Simulation summary

H_i near the a-HfO2/a-In2O3 interface, 0.9 Å from interface 1 in a-In2O3, bonded to 1 O for q = +1 and to 1 In for q = -1
functional: TASK
remark: one site in one model; shallow levels aren't counted
stable charge across the gap of amorphous In2O3: 1 e